Within DFT (r2SCAN), Gd3CdAlS7 (gadolinium cadmium aluminum sulfide) (No. 173) (remark: the magnetic order is undecided) is found to have a net magnetization of 0.00 μ_B/atom.
Within r2SCAN+rVV10, tin ditelluride (No. 164) is found to have a MFP below which phonons contribute 50% of κ_lat at 300 K (r²SCAN, BTE) of 13.2 nm and a τ_4ph⁻¹/τ_tot⁻¹ for heat-carrying modes (r2SCAN-BTE, T = 300 K) of 7.0 %.
Within Boltzmann equation in r2SCAN, with Lu's mass set to 138.9, LaLu3S6 (lanthanum lutetium sulfide) (No. 11) (temperature: 300, mass of: Lu, mass: 138.9) is found to have a r2SCAN Boltzmann-transport lattice thermal conductivity κ_lat at 300 K, averaged over x, y and z, with the mass of one element artificially changed of 3.57 W/(m K), a largest eigenvalue of κ_lat (r2SCAN, phonon BTE, T = 300 K, one element's mass altered) of 4.54 W/(m K), a κ_lat along the lowest-conductivity axis (T = 300 K, BTE, r²SCAN, mass of one atomic species changed) of 2.56 W/(m K), a lattice thermal conductivity anisotropy κ_max/κ_min at 300 K with one element's mass changed (BTE, r2SCAN) of 1.77, an isotopically pure average lattice thermal conductivity at 300 K (r2SCAN, BTE, one element's mass changed) of 3.57 W/(m K) and a r²SCAN BTE mode-averaged phonon linewidth normalized by frequency at 300 K with mass substitution on one element of 1.64 %.
Within DFT (r2SCAN), Y4NiMn3O12 (yttrium nickel manganese oxide) (No. 2) is found to have a highest magnetic moment on any atom of 3.27 μB, a saturation magnetization of 0.69 T and an energy by which FM order is favored over the best competing order of 6 meV per magnetic atom.
ordered SrGa1.5Al0.5 (No. 187) was studied in DFT (r2SCAN), where its net magnetization equals 0.00 μ_B/atom.
Within DFT (r2SCAN), Hf3OsCu2 (P-3m1) is found to have a crystallographic density Dx of 13.98 g cm⁻³, an energy relative to the most stable decomposition products of 15 meV per atom, a cohesive energy (E_coh) of 6.19 eV/atom and a DOS at EF of 0.65 per eV per atom.
NiAlMo2O8 (P1) was studied in r2SCAN+U, where its K0 equals 196 GPa.
Within r2SCAN's bands fitted to HSE06's (with spin-orbit coupling), Na3CuTe2 (sodium copper telluride) (No. 62) (temperature: 600, bands: hse06, carriers: electrons, doping: 19) is found to have a band gap used in the calculation (HSE06 with spin-orbit coupling) of 1.60 eV.
Within DFT (r2SCAN), intermetallic BaPdGa (No. 62) is found to have an energy width of the hyperbolic regime of 0.00 eV, a C* of 4, a L* colour parameter of 80, an a* (CIE 1976 L*a*b*) of -2, a CIELAB b* of 4 and a lowest plasma energy Ep over electric-field directions of 2.31 eV.
Within strained cells' stresses (r2SCAN+rVV10), Na3AlAs2 (sodium aluminum arsenide) (No. 72) (temperature: 300, carriers: electrons, doping: 19) is found to have a longitudinal elastic modulus (AMSET input) of 46 GPa.
CuMg2InS4 (copper magnesium indium sulfide) (No. 121) was studied in r2SCAN+rVV10, where its net magnetization equals 0.00 μ_B/atom.
MgNi4O8 (magnesium nickel oxide) (No. 166) was studied in r2SCAN+U, where its mean free path at which the normalized cumulative κph reaches 0.5 at 600 K in r²SCAN+U BTE calculations equals 28.4 nm and its four-phonon contribution to the total scattering rate of heat-carrying phonons at 600 K (BTE, r2SCAN+U) equals 6.4 %.